{"compound": "indium gallium zinc oxide", "space_group": "No. 160", "system": "La_Zn defect, ordered model, charge +1, no free-carrier scattering, 1e20 defects/cm³, averaged over directions", "method": "PBEsol (partly with r2SCAN force constants) + T-matrix and Boltzmann transport", "remark": "the same calculation in r2SCAN missed its lab check on dopants that give free carriers; the defect's scattering is probably a little low; the real, disordered material conducts heat much less well; probably a little high, from the phonon mesh", "added thermal resistivity at 300 K [m K/kW]": 31}